DFT results

Calculations on a Zn atom (with a share of the trapped electrons; neighbours O at 1.97, 2.06 and 2.09 Å; nearest metal In at 2.58 Å; 2.43 Å from the defect) at interstitial H (charge -1; as a hydroxyl; nearest metals Zn at 2.4 Å, Zn at 2.5 Å, Zn at 2.7 Å, In at 3.2 Å and Ga at 3.3 Å) in amorphous InGaZnO4 of low density (5.53 g/cm³) with LAK on r²SCAN geometries (remark: such values missed their lab check; a learned potential made the glass; it may ionize in a larger cell; metals trap two of the electrons, and in HSE06 such forms are almost never as stable as charge +1; includes a lasting rearrangement of the glass) yield a ⁶⁷Zn C_Q of 20.1 MHz and an asymmetry parameter of the nuclear quadrupole interaction of 0.55.
With CCSD(T)//ωB97X-D3(BJ), we obtain for the gas-phase dissociative ionization e⁻ + Si(NH2)(OMe) → Si(OMe) + NH2⁺ + 2 e⁻ (remark: not checked against measurements) a thermochemical onset at 0 K of 15.57 eV.
Calculations on gaseous Ge(NMe2) (name: (dimethylamido)germanium) with binary-encounter-Bethe (BEB) theory on Hartree-Fock orbitals with an ωB97M-V threshold (remark: not checked against measurements) yield a peak electron-impact total ionization cross section (TICS) of 11.8 Å² and an E(σ_max) for electron-impact ionization of 65 eV.
With B2GP-PLYP-D3(BJ)//ωB97X-D3(BJ), we obtain for gaseous ZnH(OH) (name: hydrido(hydroxo)zinc) (remark: not checked against measurements; the ion is at best metastable) an adiabatic EA of -0.21 eV and a vertical electron detachment energy of the anion of 0.50 eV.
Calculations on the reaction NH3(g) → NH2* + H* (dissociative adsorption; NH2 goes to the Ga adatom and H to the N rest atom) at an adatom and the nearest rest atom (bare Ga and bare N) on clean GaN(000-1)-2×2 with Ga adatoms (1.05 nm² cell) with rev-vdW-DF2//r²SCAN+rVV10 (remark: r2SCAN+rVV10 missed its lab check on barriers) yield an activation energy with respect to the adsorbed reactant of 0.13 eV, a transition-state energy relative to the separated reactants of -1.13 eV and a reverse barrier of 1.45 eV.
With rev-vdW-DF2, we obtain for oxygen atom replacing selenium in a free-standing 1T-HfSe2 monolayer a lowest-energy charge state for a mid-gap Fermi level of 0.00 e.
Calculations on the gas-phase dissociative electron attachment e⁻ + InCl2(NEtMe) → InCl2 + NEtMe⁻ with B2GP-PLYP-D3(BJ)//ωB97X-D3(BJ) (remark: not checked against measurements) yield a thermochemical onset at 0 K of 1.84 eV.
Calculations on the gas-phase formation of SiCl3OCH(CH3)2 and HCl from SiCl4 and CH3CH(CH3)OH by protonolysis with transition-state theory with Eckart tunneling on PBE0-D3(BJ)//ωB97X-D3(BJ) (remark: the same calculation in ωB97M-V missed its lab check on rates; part of the path wasn't followed, so the barrier may be higher) yield a log10 k_HPL at 100 °C (k in cm³/molecule/s) of -22.6, a log10 k_HPL at 200 °C (k in cm³/molecule/s) of -21.0, a log10 k_HPL at 300 °C (k in cm³/molecule/s) of -20.0 and a log10 k_HPL at 400 °C (k in cm³/molecule/s) of -19.2.
Calculations on a surface O atom (bonded to H and Si, and to Hf of the adsorbate; donating an H bond to Br; 0.3 Å below the adsorbate-free surface's top heavy atom) beside intact adsorbed HfBr4 on (101) surface of α-cristobalite SiO2 with a single-silanol density of 4.9 nm⁻² (coverage 0.61 per nm²) with r²SCAN+rVV10 yield an O–H bond length of 0.97 Å, an O–Si bond length of 1.67 Å, an O–Hf bond length to the adsorbate of 2.47 Å and a H···Br distance as donor D in D–H···Br of 2.49 Å.
Calculations on the reaction AlH(acac)* → Al(acac)* + H* on Rh(111) (acac: acetylacetonate) with RPBE//rev-vdW-DF2 yield an E_a from the adsorbed reactant of 0.02 eV.
With ωB97X-D3(BJ), we obtain for gaseous HfCl2(OH)2⁺ (doublet, cation of: dichlorodihydroxohafnium) a Hf Hirshfeld charge of 1.01 e, a per-atom Cl Hirshfeld charge of 0.09 e, a net Hirshfeld charge per coordinated OH group of -0.10 e, an unpaired spin population on hafnium from Hirshfeld analysis of 0.00, a Hirshfeld spin population ρ_spin of each Cl of 0.50 and a Hirshfeld spin population per hydroxo ligand of 0.00.
Calculations on the reaction HCl* + O* → OH* + Cl* on Al-terminated θ-CuAl2(001) with harmonic transition-state theory on r²SCAN+rVV10//rev-vdW-DF2 (remark: the same calculation in rev-vdW-DF2 missed its lab check on barriers; no saddle, as the path falls straight to the products) yield a base-10 logarithm of the per-site forward rate constant in s⁻¹ at 200 °C and unit coverages of 12.9, a base-10 logarithm of the per-site forward rate constant in s⁻¹ at 300 °C and unit coverages of 12.7 and a base-10 logarithm of the per-site forward rate constant in s⁻¹ at 400 °C and unit coverages of 12.6.
Calculations on the gas-phase reaction Ir(allyl)(C2H4)2 → Ir(C2H4)2 + allyl with a collision-limit estimate on ωB97M(2)//PBE0-D3(BJ) (remark: not checked against measurements; far from the other functionals) yield a log10 of the upper-bound first-order rate constant (s⁻¹) in the high-pressure limit at 200 °C of -13.2, a log10 of the upper-bound first-order rate constant (s⁻¹) in the high-pressure limit at 300 °C of -7.5 and a log10 of the upper-bound first-order rate constant (s⁻¹) in the high-pressure limit at 400 °C of -3.5.
Calculations on the gas-phase electron-impact dissociative ionization FeI3 + e⁻ → I⁺ + FeI2 + 2e⁻ with PBE0-D3(BJ)//ωB97X-D3(BJ) (remark: not checked against measurements; includes a large, rough spin-orbit shift) yield a thermochemical onset at 0 K of 11.72 eV.
Calculations on the gas-phase dissociative ionization e⁻ + In(PH3) → In⁺ + PH3 + 2 e⁻ with CCSD(T)//ωB97X-D3(BJ) (remark: not checked against measurements) yield a thermochemical onset at 0 K of 5.78 eV.
Calculations on an O atom (neighbours Ga at 1.84 Å (which has 3 O), Ga at 1.86 Å (4 O), Zn at 2.03 Å (4 O); 2.85 Å from the defect) at an O vacancy (charge +1; the missing O was bonded to 2 Ga and 2 Zn; nearest metals Ga at 1.8 Å, Ga at 1.9 Å, Zn at 2.5 Å, Zn at 2.7 Å and Zn at 3.3 Å) in amorphous InGaZnO_x (In/Ga/Zn molar ratio 1/1/4) with DFT-r2SCAN (remark: not checked against measurements; a learned potential made the glass; it may ionize in a larger cell; this form is never the stable one in HSE06) yield an isotropic hyperfine interaction constant of the ¹⁷O nucleus of -52.5 MHz, a smallest-magnitude ¹⁷O A-tensor principal component of -44.8 MHz, a ¹⁷O hyperfine principal value (intermediate in magnitude) of -45.1 MHz and a largest-magnitude ¹⁷O A-tensor principal component of -67.8 MHz.